Relaxed structures from a DFT study of the Zn vacancy at the threading mixed (a+c) dislocation in ZnO (P63mc)

They can include metastable forms and reference structures, such as a clean host or a free molecule. Learned potentials proposed many of the starting structures, and made any amorphous part.

The defect in the dipole's cell (O336Zn335, charge -2), relaxed in r2SCAN:
671
Lattice="19.4025 -19.5811 2.2742 19.1206 19.5811 -3.3933 0 0 10.4225" pbc="T T T"
O 17.084 12.122 -2.066
O 23.566 12.134 -2.046
O 20.345 12.155 -2
O 15.587 15.01 -1.972
O 18.884 14.94 -1.863
O 22.136 14.948 -1.86
Zn 28.349 7.483 -1.765
Zn 13.823 10.292 -1.676
Zn 26.719 10.247 -1.624
O 17.646 17.733 -1.613
O 20.866 17.719 -1.617
Zn 17.032 10.214 -1.486
Zn 20.276 10.23 -1.53
Zn 15.471 13.075 -1.485
Zn 26.876 4.748 -1.363
Zn 18.697 7.425 -1.372
Zn 25.134 7.493 -1.446
Zn 23.497 10.258 -1.448
Zn 18.722 13.011 -1.354
Zn 25.17 13.052 -1.426
Zn 21.941 7.464 -1.342
Zn 21.953 13.034 -1.343
Zn 23.731 4.689 -1.158
Zn 17.257 15.814 -1.192
Zn 20.515 4.678 -1.125
Zn 20.514 15.805 -1.145
Zn 35.743 0.894 -0.966
Zn 28.88 2.1 -1.019
Zn 32.538 1.283 -0.945
Zn 25.75 1.92 -0.906
Zn 19.271 18.604 -0.893
Zn 19.36 1.911 -0.824
Zn 22.558 1.909 -0.836
Zn 30.659 -0.534 -0.735
O 32.913 4.763 -0.644
Zn 21.328 -0.884 -0.478
Zn 24.527 -0.882 -0.509
Zn 27.698 -0.834 -0.523
O 8.454 1.942 -0.514
O 11.654 1.886 -0.533
Zn 34.597 3.746 -0.416
O 7.217 4.706 -0.28
Zn 26.581 -3.662 -0.16
Zn 13.016 0.565 -0.219
O 31.686 -4.395 -0.132
O 10.547 4.627 -0.127
O 9.024 7.479 -0.079
Zn 29.871 -3.543 0.029
Zn 3.649 0.903 0.031
Zn 6.849 0.926 0.013
Zn 10.031 0.875 -0.001
O 29.882 4.76 0.039
O 10.684 10.325 0.057
Zn 28.383 -6.426 0.16
Zn 17.037 -3.742 0.169
O 12.302 7.389 0.163
O 28.267 7.522 0.202
Zn 5.587 3.725 0.253
Zn 8.837 3.713 0.309
O 13.954 4.405 0.347
O 13.856 10.311 0.318
O 26.663 10.287 0.344
Zn 31.578 3.973 0.446
Zn 7.367 6.538 0.444
Zn 31.622 -6.323 0.463
Zn 12.132 3.582 0.511
O 15.474 7.361 0.461
O 25.109 7.482 0.522
O 17.038 10.246 0.489
O 20.272 10.239 0.48
O 23.484 10.289 0.514
O 15.492 13.123 0.502
O 25.132 13.115 0.546
O 26.853 4.708 0.603
Zn 10.603 6.473 0.603
Zn 29.931 6.624 0.632
O 18.725 7.372 0.596
O 21.936 7.418 0.618
O 18.704 13.056 0.612
O 21.948 13.084 0.617
Zn 15.586 -6.583 0.711
O 12.359 -4.73 0.659
O 33.823 -1.719 0.676
O 10.755 -7.494 0.814
O 17.247 4.536 0.758
O 23.744 4.639 0.812
Zn 12.241 9.286 0.789
Zn 28.319 9.377 0.816
O 17.267 15.881 0.792
O 20.489 15.875 0.834
Zn 33.334 -3.644 0.872
O 20.532 4.599 0.855
Zn 13.844 6.339 0.929
Zn 13.807 12.197 0.948
Zn 14.008 -9.361 0.965
O 35.755 0.999 1.018
O 32.567 1.358 1.027
O 28.962 1.975 0.954
Zn 14.057 -3.922 1.068
O 22.589 1.835 1.146
O 25.794 1.849 1.077
Zn 26.749 6.606 1.082
Zn 15.431 9.277 1.058
Zn 25.081 9.358 1.116
O 19.235 18.679 1.084
O 7.601 -7.468 1.178
Zn 12.427 -6.595 1.239
O 9.304 -4.69 1.216
O 30.615 -0.559 1.217
O 16.168 1.706 1.181
O 19.378 1.815 1.16
Zn 28.484 3.85 1.174
Zn 17.104 6.492 1.243
Zn 18.698 9.313 1.202
Zn 21.851 9.342 1.23
Zn 17.083 12.092 1.168
Zn 23.542 12.116 1.207
Zn 15.572 14.945 1.234
Zn 20.343 6.534 1.336
Zn 23.544 6.558 1.307
Zn 20.335 12.039 1.262
Zn 10.815 -9.349 1.413
O 27.717 -0.922 1.448
Zn 35.492 -0.935 1.412
Zn 15.593 3.63 1.355
Zn 18.883 14.837 1.395
Zn 22.106 14.864 1.397
O 6.203 -4.633 1.457
O 11.329 -1.954 1.523
O 21.347 -0.969 1.504
O 24.554 -0.959 1.471
Zn 18.902 3.732 1.542
Zn 25.357 3.747 1.472
O 34.527 3.876 1.541
O 14.918 -1.392 1.56
O 18.122 -1.031 1.569
Zn 32.499 -0.636 1.588
Zn 22.16 3.743 1.566
Zn 17.642 17.638 1.614
Zn 20.847 17.647 1.615
Zn 9.246 -6.58 1.707
O 4.962 -1.83 1.743
O 8.165 -1.825 1.656
O 12.971 0.586 1.738
Zn 10.947 -3.844 1.776
O 23.357 -3.751 1.798
O 26.621 -3.744 1.831
Zn 27.451 1.01 1.79
Zn 30.69 1.501 1.798
Zn 34.228 1.956 1.826
O 20.14 -3.762 1.881
Zn 17.827 0.907 1.931
Zn 21 0.951 1.899
Zn 24.214 0.958 1.862
O 23.353 -14.886 1.973
O 25.146 -6.533 2.022
O 29.951 -3.642 2.035
O 10.048 0.95 1.972
O 3.671 0.957 2.013
O 6.878 0.982 1.992
O 20.137 -14.896 2.059
O 21.9 -12.118 2.138
O 25.144 -12.097 2.098
O 23.568 -9.325 2.121
O 21.907 -6.546 2.056
O 28.415 -6.469 2.148
O 16.974 -3.887 2.13
Zn 7.815 -3.721 2.085
Zn 14.856 0.634 2.109
O 20.344 -9.345 2.239
O 26.827 -9.297 2.154
Zn 4.618 -3.733 2.214
Zn 22.968 -1.845 2.221
Zn 26.169 -1.835 2.213
Zn 29.398 -1.718 2.177
O 5.609 3.777 2.238
O 16.983 -14.838 2.273
O 18.696 -12.1 2.319
O 18.7 -6.595 2.255
Zn 19.769 -1.854 2.287
Zn 13.042 -1.445 2.344
Zn 9.82 -0.977 2.347
O 31.384 3.676 2.295
O 8.874 3.779 2.3
Zn 19.845 -18.709 2.352
Zn 16.584 -1.974 2.387
Zn 6.579 -0.928 2.427
O 7.382 6.578 2.427
O 17.122 -9.338 2.516
O 31.667 -6.32 2.467
Zn 21.774 -4.641 2.546
Zn 24.992 -4.623 2.51
Zn 3.354 -0.952 2.473
O 12.202 3.673 2.515
Zn 21.768 -15.892 2.562
Zn 28.285 -4.542 2.622
Zn 33.055 4.641 2.612
O 10.632 6.506 2.592
O 29.858 6.528 2.601
Zn 18.584 -15.916 2.691
Zn 23.538 -13.064 2.697
O 15.491 -12.086 2.657
Zn 25.204 -10.235 2.75
Zn 23.543 -7.441 2.697
Zn 26.783 -7.401 2.727
O 15.5 -6.554 2.677
Zn 18.638 -4.693 2.731
Zn 11.731 1.745 2.684
Zn 2.072 1.839 2.744
Zn 5.278 1.873 2.71
Zn 8.49 1.871 2.717
Zn 20.328 -13.088 2.803
Zn 21.986 -10.27 2.799
Zn 28.442 -10.224 2.842
Zn 20.357 -7.473 2.822
O 12.244 9.289 2.783
O 28.285 9.321 2.783
O 13.928 -9.315 2.931
Zn 30.033 -7.352 2.917
O 13.86 -3.675 2.925
O 33.398 -3.565 2.878
Zn 7.238 4.672 2.944
O 13.873 6.324 2.931
O 13.83 12.211 2.949
Zn 18.787 -10.264 2.995
Zn 31.593 -4.403 3.047
O 15.376 9.255 3.041
Zn 17.155 -13.052 3.058
O 12.316 -12.059 3.13
Zn 17.173 -7.475 3.119
O 28.358 3.703 3.144
Zn 10.537 4.586 3.083
O 26.694 6.521 3.05
Zn 9.009 7.475 3.139
O 18.452 9.145 3.072
O 22.065 9.194 3.102
O 25.125 9.327 3.076
O 20.358 12.352 3.127
O 12.343 -6.512 3.209
Zn 15.512 -4.665 3.223
O 17.085 6.378 3.218
O 17.067 12.132 3.157
O 23.585 12.146 3.177
O 15.572 15.018 3.236
Zn 15.598 -10.254 3.343
Zn 30.044 4.702 3.286
O 20.333 6.437 3.311
O 23.544 6.437 3.272
Zn 10.645 10.334 3.271
O 10.74 -9.288 3.382
O 35.461 -0.865 3.388
O 15.634 3.52 3.358
O 25.296 3.634 3.445
Zn 12.254 7.386 3.368
Zn 28.345 7.487 3.444
O 18.856 14.968 3.367
O 22.16 14.971 3.365
Zn 13.991 -12.999 3.499
O 18.903 3.629 3.53
O 22.123 3.635 3.545
Zn 13.855 4.418 3.527
Zn 13.804 10.302 3.535
Zn 14.008 -7.473 3.578
O 32.425 -0.596 3.55
Zn 26.736 10.258 3.588
O 17.638 17.748 3.596
O 20.865 17.723 3.594
O 9.172 -6.508 3.675
O 10.812 -3.712 3.74
Zn 15.446 7.379 3.659
Zn 25.111 7.504 3.747
Zn 17.057 10.219 3.726
Zn 15.461 13.083 3.724
Zn 12.407 -10.222 3.787
O 24.146 0.857 3.843
O 27.365 0.9 3.779
O 30.609 1.343 3.768
O 34.227 2.08 3.8
Zn 26.871 4.75 3.844
Zn 18.712 7.452 3.84
Zn 23.458 10.266 3.758
Zn 25.184 13.06 3.784
Zn 12.516 -4.679 3.907
Zn 33.82 -1.865 3.886
O 17.781 0.82 3.907
O 20.951 0.853 3.878
Zn 21.918 7.491 3.869
Zn 18.743 12.978 3.851
Zn 21.949 13.022 3.866
Zn 17.215 4.594 3.972
Zn 17.237 15.827 4.017
Zn 20.511 15.793 4.044
Zn 10.838 -7.456 4.058
O 7.736 -3.636 4.057
O 14.776 0.566 4.068
Zn 20.516 4.663 4.083
Zn 23.732 4.674 4.052
O 4.568 -3.66 4.188
O 22.919 -1.925 4.2
O 26.126 -1.917 4.193
O 29.311 -1.87 4.168
Zn 35.747 0.884 4.244
Zn 28.881 2.1 4.19
O 19.857 -18.641 4.334
O 19.717 -1.939 4.265
O 12.957 -1.321 4.306
O 9.733 -0.884 4.334
Zn 32.541 1.28 4.264
Zn 25.753 1.915 4.306
Zn 19.269 18.602 4.316
Zn 7.619 -7.468 4.421
O 16.589 -2.106 4.363
O 6.511 -0.848 4.407
Zn 16.153 1.853 4.394
Zn 19.359 1.902 4.388
Zn 22.557 1.899 4.377
O 21.775 -15.838 4.541
Zn 9.322 -4.726 4.461
O 21.713 -4.692 4.521
O 24.959 -4.666 4.494
O 3.305 -0.877 4.452
Zn 30.66 -0.535 4.475
O 28.283 -4.59 4.621
O 32.915 4.758 4.566
O 18.57 -15.842 4.666
O 23.537 -13.026 4.676
O 25.2 -10.218 4.73
O 23.515 -7.452 4.674
O 26.785 -7.409 4.714
O 18.543 -4.759 4.698
Zn 6.181 -4.668 4.695
Zn 21.327 -0.889 4.733
Zn 24.527 -0.885 4.703
Zn 27.699 -0.834 4.688
O 2.024 1.903 4.722
O 5.234 1.935 4.689
O 8.452 1.939 4.697
O 11.652 1.884 4.679
O 20.306 -13.046 4.777
O 21.958 -10.254 4.773
O 28.455 -10.209 4.831
O 20.296 -7.489 4.791
Zn 11.245 -2.079 4.763
Zn 14.889 -1.306 4.789
Zn 18.108 -0.91 4.793
Zn 34.599 3.741 4.795
O 30.069 -7.35 4.919
Zn 8.122 -1.885 4.886
O 7.216 4.704 4.931
O 17.105 -13.008 5.024
O 18.735 -10.255 4.964
Zn 23.337 -3.68 5.026
Zn 4.926 -1.889 4.971
Zn 13.014 0.562 4.992
Zn 18.282 -17.751 5.107
O 17.084 -7.513 5.086
O 31.68 -4.391 5.076
Zn 20.142 -3.676 5.114
Zn 26.58 -3.662 5.051
O 10.546 4.625 5.085
O 9.021 7.479 5.132
Zn 23.395 -14.923 5.207
O 15.359 -4.772 5.179
Zn 29.867 -3.541 5.239
Zn 3.649 0.897 5.244
Zn 6.847 0.921 5.223
Zn 10.029 0.873 5.21
Zn 20.202 -14.942 5.298
Zn 25.157 -12.1 5.328
O 15.522 -10.275 5.309
Zn 21.917 -6.49 5.292
Zn 25.134 -6.479 5.253
O 29.887 4.757 5.251
O 10.678 10.326 5.269
Zn 21.94 -12.126 5.376
Zn 23.581 -9.298 5.356
Zn 26.813 -9.274 5.38
Zn 28.379 -6.425 5.371
Zn 17.038 -3.743 5.38
O 12.296 7.39 5.374
O 28.276 7.523 5.413
Zn 17.078 -14.903 5.52
O 13.898 -13.049 5.464
Zn 20.384 -9.322 5.48
O 13.911 -7.52 5.543
Zn 18.74 -6.537 5.499
Zn 5.587 3.722 5.465
Zn 8.836 3.71 5.52
O 13.84 10.318 5.534
Zn 18.765 -12.12 5.562
O 13.952 4.402 5.559
O 26.686 10.295 5.56
Zn 31.614 -6.317 5.672
Zn 12.13 3.579 5.721
Zn 31.582 3.965 5.657
Zn 7.365 6.537 5.655
O 15.461 7.36 5.667
O 25.124 7.478 5.723
O 17.019 10.243 5.722
O 23.509 10.29 5.742
O 15.487 13.129 5.715
O 12.335 -10.27 5.753
Zn 17.19 -9.348 5.76
O 26.856 4.704 5.813
Zn 10.599 6.471 5.813
Zn 29.938 6.621 5.841
O 18.707 7.376 5.832
O 18.698 13.089 5.838
O 25.138 13.122 5.759
Zn 15.579 -12.137 5.901
Zn 15.588 -6.581 5.922
O 12.365 -4.726 5.87
O 33.82 -1.715 5.887
O 21.954 7.415 5.851
O 21.951 13.113 5.852
O 10.763 -7.491 6.024
O 17.244 4.525 5.973
O 23.748 4.624 6.026
Zn 12.23 9.285 6.001
Zn 28.334 9.376 6.029
O 17.248 15.905 6.006
O 20.49 15.896 6.034
Zn 33.324 -3.639 6.083
O 20.532 4.598 6.066
Zn 13.835 6.336 6.133
O 20.272 10.254 6.067
Zn 14.012 -9.36 6.176
O 35.752 1.006 6.228
O 32.565 1.363 6.237
O 28.962 1.973 6.164
Zn 15.402 9.271 6.244
Zn 13.803 12.203 6.16
Zn 14.061 -3.914 6.281
O 25.795 1.845 6.289
Zn 26.761 6.602 6.285
Zn 18.668 9.307 6.336
Zn 25.112 9.352 6.3
O 19.231 18.689 6.296
Zn 12.413 -12.115 6.373
O 7.615 -7.46 6.387
Zn 12.433 -6.591 6.449
O 9.311 -4.686 6.425
O 30.614 -0.559 6.428
O 16.166 1.703 6.394
O 19.377 1.813 6.373
O 22.587 1.832 6.359
Zn 28.487 3.849 6.383
Zn 17.08 6.474 6.424
Zn 21.887 9.331 6.355
Zn 17.081 12.102 6.364
Zn 20.334 12.104 6.396
Zn 23.548 12.124 6.404
Zn 15.565 14.949 6.448
Zn 20.343 6.533 6.528
Zn 23.571 6.54 6.494
Zn 10.824 -9.346 6.623
Zn 35.487 -0.927 6.624
Zn 15.585 3.624 6.566
Zn 18.871 14.886 6.573
Zn 22.115 14.908 6.586
O 6.216 -4.625 6.666
O 11.33 -1.951 6.734
O 21.345 -0.971 6.716
O 24.553 -0.961 6.683
O 27.717 -0.923 6.66
Zn 25.365 3.741 6.685
O 14.916 -1.398 6.77
O 18.12 -1.033 6.781
Zn 32.497 -0.633 6.8
Zn 18.903 3.729 6.754
Zn 22.158 3.739 6.777
O 34.527 3.879 6.752
Zn 17.635 17.658 6.825
Zn 20.844 17.663 6.823
Zn 9.257 -6.574 6.918
O 8.168 -1.82 6.866
O 12.97 0.585 6.95
Zn 10.953 -3.842 6.987
O 23.357 -3.753 7.009
O 26.62 -3.744 7.043
O 4.968 -1.818 6.951
Zn 27.453 1.009 7.003
Zn 30.688 1.5 7.01
Zn 34.225 1.959 7.038
O 18.231 -17.678 7.083
O 20.139 -3.763 7.093
Zn 17.826 0.906 7.143
Zn 20.999 0.948 7.112
Zn 24.213 0.956 7.073
O 23.353 -14.887 7.185
O 25.145 -6.533 7.234
O 29.95 -3.642 7.246
O 3.671 0.959 7.224
O 6.879 0.987 7.202
O 10.049 0.952 7.183
O 20.137 -14.899 7.27
O 21.9 -12.119 7.349
O 25.143 -12.098 7.31
O 23.567 -9.325 7.333
O 21.907 -6.547 7.268
O 16.973 -3.888 7.342
Zn 7.824 -3.716 7.297
Zn 14.855 0.628 7.32
O 26.825 -9.296 7.365
O 28.414 -6.469 7.36
Zn 4.633 -3.721 7.423
Zn 22.967 -1.847 7.433
Zn 26.169 -1.835 7.425
Zn 29.398 -1.718 7.389
O 5.609 3.778 7.449
O 16.984 -14.841 7.484
O 18.696 -12.102 7.53
O 20.344 -9.346 7.45
O 18.7 -6.596 7.466
Zn 19.768 -1.856 7.499
O 31.385 3.676 7.508
O 8.874 3.781 7.51
Zn 19.847 -18.718 7.564
Zn 16.583 -1.975 7.599
Zn 13.042 -1.446 7.557
Zn 9.822 -0.974 7.559
Zn 6.582 -0.923 7.637
O 7.383 6.578 7.638
O 17.123 -9.339 7.728
O 31.664 -6.317 7.678
Zn 24.992 -4.623 7.722
Zn 3.354 -0.953 7.681
O 12.204 3.674 7.727
Zn 21.768 -15.895 7.773
Zn 21.773 -4.642 7.758
Zn 28.284 -4.541 7.834
Zn 33.054 4.643 7.824
O 10.632 6.507 7.802
O 29.858 6.527 7.811
Zn 18.586 -15.92 7.902
Zn 23.538 -13.065 7.909
O 15.493 -12.088 7.868
Zn 23.542 -7.441 7.909
Zn 26.782 -7.401 7.938
O 15.501 -6.555 7.888
Zn 18.637 -4.694 7.943
Zn 11.732 1.745 7.895
Zn 5.278 1.874 7.92
Zn 8.491 1.873 7.928
Zn 20.328 -13.09 8.014
Zn 21.985 -10.272 8.01
Zn 25.202 -10.236 7.961
Zn 20.357 -7.474 8.033
Zn 2.071 1.84 7.954
O 12.259 9.286 7.997
O 28.272 9.317 7.997
Zn 28.438 -10.225 8.054
O 13.931 -9.315 8.143
Zn 30.032 -7.351 8.128
O 13.861 -3.675 8.139
O 33.393 -3.561 8.09
O 13.874 6.324 8.139
Zn 18.787 -10.266 8.207
Zn 7.238 4.673 8.155
O 15.416 9.246 8.241
O 13.842 12.203 8.163
Zn 17.157 -13.055 8.27
O 12.321 -12.06 8.34
Zn 17.173 -7.476 8.33
Zn 31.59 -4.402 8.26
Zn 10.537 4.586 8.295
O 26.698 6.518 8.257
O 25.096 9.311 8.272
O 12.345 -6.511 8.42
Zn 15.512 -4.667 8.435
O 28.358 3.702 8.354
O 17.095 6.411 8.413
Zn 9.009 7.474 8.351
O 18.629 9.25 8.372
O 21.931 9.273 8.383
Zn 30.044 4.7 8.497
O 20.337 6.455 8.505
O 23.545 6.464 8.468
Zn 10.655 10.332 8.483
Zn 15.599 -10.256 8.555
O 10.748 -9.287 8.592
O 35.453 -0.852 8.6
O 15.642 3.535 8.57
Zn 12.251 7.382 8.582
Zn 13.994 -13.004 8.709
O 18.904 3.644 8.742
O 25.292 3.644 8.659
Zn 13.852 4.416 8.74
Zn 14.009 -7.474 8.79
O 32.423 -0.592 8.762
O 22.124 3.651 8.757
O 9.177 -6.503 8.887
Zn 15.429 7.367 8.886
Zn 12.412 -10.223 8.999
O 10.814 -3.707 8.952
O 27.363 0.902 8.991
O 30.607 1.343 8.98
O 34.223 2.086 9.012
Zn 12.516 -4.679 9.118
Zn 33.817 -1.862 9.097
O 17.783 0.826 9.118
O 20.951 0.86 9.09
O 24.144 0.861 9.054
Zn 17.217 4.613 9.184
Zn 10.84 -7.456 9.27
O 7.741 -3.632 9.27
O 14.779 0.571 9.279
O 4.584 -3.644 9.401
O 22.919 -1.923 9.412
O 26.126 -1.916 9.404
O 29.311 -1.872 9.38
O 19.856 -18.64 9.545
O 19.718 -1.936 9.477
O 12.96 -1.318 9.519
O 9.736 -0.881 9.546
Zn 7.625 -7.46 9.634
O 16.59 -2.103 9.575
O 6.516 -0.842 9.619
Zn 16.155 1.86 9.604
Zn 9.327 -4.723 9.674
O 21.713 -4.691 9.733
O 24.96 -4.666 9.705
O 3.307 -0.871 9.663
O 21.775 -15.837 9.753
O 28.286 -4.591 9.833
O 18.571 -15.84 9.877
O 23.537 -13.025 9.887
O 25.202 -10.217 9.942
O 23.515 -7.451 9.886
O 26.788 -7.409 9.926
O 18.543 -4.757 9.91
Zn 6.189 -4.663 9.908
O 2.023 1.908 9.933
O 5.235 1.938 9.9
O 20.306 -13.045 9.988
O 21.959 -10.253 9.984
O 28.461 -10.209 10.043
O 20.296 -7.488 10.003
Zn 11.248 -2.076 9.976
Zn 14.891 -1.301 10.004
Zn 18.11 -0.905 10.004
O 30.075 -7.352 10.13
Zn 8.125 -1.881 10.098
O 17.106 -13.007 10.235
O 18.735 -10.254 10.175
Zn 23.338 -3.679 10.237
Zn 4.931 -1.875 10.186
Zn 18.281 -17.75 10.318
O 17.083 -7.512 10.297
Zn 20.143 -3.674 10.326
Zn 23.395 -14.922 10.418
O 15.359 -4.774 10.391
Zn 20.202 -14.942 10.509
Zn 25.158 -12.1 10.54
O 15.52 -10.274 10.521
Zn 21.917 -6.489 10.504
Zn 25.135 -6.48 10.464
Zn 21.94 -12.125 10.587
Zn 23.582 -9.298 10.567
Zn 26.817 -9.274 10.591
Zn 17.078 -14.902 10.731
O 13.897 -13.047 10.675
Zn 20.384 -9.321 10.692
Zn 18.739 -6.536 10.71
Zn 18.765 -12.119 10.774
O 13.909 -7.52 10.756
O 12.329 -10.27 10.966
Zn 17.189 -9.348 10.971
Zn 15.579 -12.137 11.112
Zn 12.413 -12.115 11.585
O 18.228 -17.672 12.294
